DFT results

| formula | system | functional | remark | quadrupole coupling C_Q of ¹⁷O [MHz] | field-gradient asymmetry η |
|---|---|---|---|---|---|
| a-InGaZnO4 obtained at a quenching rate of 270 K ps⁻¹ | O atom (bonded to 1 In, 1 Ga and 1 Zn at 1.88 to 2.11 Å), pristine, quenched model 7 | DFT (r2SCAN) | such values missed their lab check; a learned potential made the glass | 5.73 | 0.31 |